- calcium magnesium manganese oxide Ca3MgMnO6 (space group R-3c, rhombohedral): r2SCAN+U and HSE06 clamped-ion dielectric permittivity ε(∞) 3.98, lattice contribution to the static dielectric constant 9.74, refractive index 1.99, linear birefringence 0.037, below-gap reflectance 0.110, electronic polarizability 15.1 Å³ per formula unit
- cesium holmium sulfide CsHoS2 (space group R-3m, rhombohedral), at a temperature of 600 K: r2SCAN+rVV10 a-axis lattice thermal conductivity of a single 100 nm grain 1.7 W m-1 K-1, lattice thermal conductivity along the b axis within a single 100 nm grain 1.7 W m-1 K-1, κL ∥ c (within one 100 nm grain) 1.0 W m-1 K-1